{"compound": "hexagonal sodium phosphide", "space_group": "P6_3/mmc, No. 194", "system": "temperature: 600, bands: hse06, doping: 21", "method": "Boltzmann transport at a constant relaxation time (r²SCAN's bands fitted to HSE06's, with spin-orbit coupling)", "peak power factor with holes at 600 K for 10 fs [μW/(cm K²)]": 45.8, "peak power factor with holes at 600 K for 10 fs along the best axis [μW/(cm K²)]": 61.6, "ratio of the best axis's peak power factor with holes at 600 K to the worst axis's at that doping": 4.3}
{"compound": "tetragonal LiZn2AlS4", "space_group": "I-4, No. 82", "system": "temperature: 600, bands: hse06, doping: 21", "method": "Boltzmann transport at a constant relaxation time (r²SCAN's bands fitted to HSE06's, with spin-orbit coupling)", "peak power factor with holes at 600 K for 10 fs [μW/(cm K²)]": 58.7, "peak power factor with holes at 600 K for 10 fs along the best axis [μW/(cm K²)]": 59.4, "ratio of the best axis's peak power factor with holes at 600 K to the worst axis's at that doping": 1.0}
{"compound": "orthorhombic CsCu2Br3", "space_group": "Cmcm, No. 63", "system": "temperature: 600, bands: hse06, doping: 21", "method": "Boltzmann transport at a constant relaxation time (r²SCAN's bands fitted to HSE06's, with spin-orbit coupling)", "peak power factor with holes at 600 K for 10 fs [μW/(cm K²)]": 10.1, "peak power factor with holes at 600 K for 10 fs along the best axis [μW/(cm K²)]": 18.3, "ratio of the best axis's peak power factor with holes at 600 K to the worst axis's at that doping": 9.6}
{"compound": "rhombohedral KSbTe2", "space_group": "R-3m, No. 166", "system": "temperature: 600, bands: hse06, doping: 21", "method": "Boltzmann transport at a constant relaxation time (r²SCAN's bands fitted to HSE06's, with spin-orbit coupling)", "peak power factor with holes at 600 K for 10 fs [μW/(cm K²)]": 68.4, "peak power factor with holes at 600 K for 10 fs along the best axis [μW/(cm K²)]": 99.7, "ratio of the best axis's peak power factor with holes at 600 K to the worst axis's at that doping": 17.3}
{"compound": "rhombohedral Sr3PbTe4", "space_group": "R-3m, No. 166", "system": "temperature: 600, bands: hse06, doping: 21", "method": "Boltzmann transport at a constant relaxation time (r²SCAN's bands fitted to HSE06's, with spin-orbit coupling)", "peak power factor with holes at 600 K for 10 fs [μW/(cm K²)]": 8.6, "peak power factor with holes at 600 K for 10 fs along the best axis [μW/(cm K²)]": 12.0, "ratio of the best axis's peak power factor with holes at 600 K to the worst axis's at that doping": 5.8}